Compound & Space group & Functional & Result \\
\hline
LaPd4Bi4 & No. 87 & r²SCAN+rVV10 & C11 86.1 GPa; C12 46.0 GPa; C13 61.0 GPa; C33 116 GPa; C44 18.6 GPa; C66 28.4 GPa \\
Sr2AgAu3Ge4 & P-4m2 & DFT-r2SCAN & ε1 at 633 nm -6.9; ε2 at 633 nm 9.8 \\
Cs2LiMnCl6 & No. 12 & r²SCAN+U+rVV10 & valence band edge splitting ΔEv between spin channels 0.66 eV; fully spin-polarised energy range at the bottom of the conduction band 2.63 eV \\
CaZn2TeO6 & No. 146 & DFT-r2SCAN & B/G 2.44; compressional wave velocity 6.18 km/s; transverse wave speed cT 3.18 km/s; Debye sound velocity vD 3.56 km/s; θD 465 K; amorphous limit of the lattice thermal conductivity 1.3 W/mK \\
CsMn3O6 & No. 12 & r²SCAN+U & calculated min. direct gap 1.08 eV \\
Hf2Ru5AlB2 & P4/mbm & DFT-r2SCAN & volume-normalized absorption cross section of a small nanosphere in water (400–700 nm) 9.2 μm²/μm³; volume-normalized absorption cross section of a small nanosphere in water (700–1350 nm) 7.2 μm²/μm³ \\
GdLuS3 & No. 63 & DFT-r2SCAN & C44 7.8 GPa; C55 34.0 GPa; C66 57.4 GPa \\
Ti4Rh5Al & No. 123 & DFT-r2SCAN & volume-normalized absorption cross section of a small nanosphere in water (400–700 nm) 12 μm²/μm³; volume-normalized absorption cross section of a small nanosphere in water (700–1350 nm) 5.1 μm²/μm³ \\